## monoclinic strontium uranium fluoride Sr2UF8 (C2/m, #12)
r²SCAN+U shifted to the HSE06 gap results
direct absorption onset at α = 1 μm⁻¹: 4.80 eV
calculated onset energy in excess of the band gap E_g: 1.06 eV
direct absorption onset at α = 10 μm⁻¹: 7.23 eV
absorption coefficient at 589 nm from direct transitions: 0.00 per μm
ideal PCE at 0.5 μm absorber thickness (direct transitions only): 0.0 %

## monoclinic rubidium bismuth plutonium selenide Rb3BiPu2Se6 (C2/m, #12)
r²SCAN+rVV10 shifted to the HSE06 gap results
refractive index n for 589 nm light polarised normal to (001): 2.26
a-axis refractive index at 589 nm: 2.46
refractive index at 589 nm for light polarized along b: 2.49

## tetragonal Mg3Rh2Pd intermetallic (P4/mmm, #123)
r2SCAN meta-GGA results
reflectivity at 450 nm: 53 %
reflectivity at 550 nm: 62 %
reflectivity at 633 nm: 63 %
reflectivity at 650 nm: 62 %

## rhombohedral sodium cerium protactinium telluride Na4Ce3PaTe8 (R-3m, #166)
r²SCAN+rVV10 results
E_f: -1.43 eV per atom

## orthorhombic Y4PtAl3 intermetallic (Pmm2, #25)
r2SCAN meta-GGA results
net spin moment: 0.05 μB per atom

## monoclinic lead zirconium titanium oxide Pb3ZrTi2O9 (Cm, #8)
r²SCAN shifted to the HSE06 gap results
refractive index at 589 nm for light polarized almost perpendicular to the bc plane: 2.42
refractive index at 589 nm for light polarized along b: 2.44
refractive index (589 nm, 7° from c): 2.45

## triclinic C7H9ClN4O2 (P-1, #2)
r²SCAN+rVV10 results
band gap pressure coefficient: -82.9 meV/GPa
calculated dE_g/d ln V: 1.15 eV
calculated V(∂E_g^dir/∂V): 1.16 eV
bulk modulus: 13.8 GPa

## trigonal lithium gold vanadium oxide Li2AuVO2 (P-3m1, #164)
r2SCAN meta-GGA results
density of states at the Fermi level with spin-orbit coupling: 0.33 per eV per atom

## monoclinic iron uranium selenide FeU2Se5 (C2/c, #15)
r²SCAN shifted to the HSE06 gap results
n_∞: 3.51
electronic contribution to the dielectric constant: 12.3
refractive index at 589 nm: 3.30
long-wavelength refractive-index anisotropy: 0.497
Δn at 589 nm: 0.855
direct absorption onset at α = 1 μm⁻¹: 1.26 eV

## orthorhombic La4IrSn3 intermetallic (Pmm2, #25)
r2SCAN meta-GGA results
La 5d partial density of states at the Fermi level per eV per La atom: 0.94
La 4f partial density of states at the Fermi level per eV per La atom: 0.084
Ir 5d partial density of states at the Fermi level per eV per Ir atom: 0.35
Sn 5s partial density of states at the Fermi level per eV per Sn atom: 0.018
Sn 5p partial density of states at the Fermi level per eV per Sn atom: 0.44

## orthorhombic Nb2Ni2Al intermetallic (Cmmm, #65)
r2SCAN meta-GGA results
atomic volume: 14.2 Å³ per atom

## orthorhombic cesium iron sulfide Cs3Fe2S4 (Pnma, #62)
r²SCAN+rVV10 results
hole effective mass along b: 10 m_0
hole effective mass along [100]: 34 m_0

## cubic scandium telluride ScTe (Fm-3m, #225)
r²SCAN+rVV10 results
σ_abs/V for a small spherical nanoparticle in water at λ = 400–700 nm: 18 μm²/μm³
σ_abs/V for a small spherical nanoparticle in water at λ = 700–1350 nm: 20 μm²/μm³

## orthorhombic magnesium palladium arsenide MgPd14As (Amm2, #38)
r2SCAN meta-GGA results
unsigned quadrupole coupling constant (QCC) of As: 39.4 MHz
highest As NQR frequency: 20.4 MHz

## tetragonal silver cadmium aluminum selenide AgCd2AlSe4 (I-42m, #121)
GW (G₀W₀@r²SCAN) results
calculated E_g: 2.05 eV

## tetragonal SnNaRb2OF5 (I4mm, #107)
r2SCAN meta-GGA results
r2SCAN gap without SOC: 3.51 eV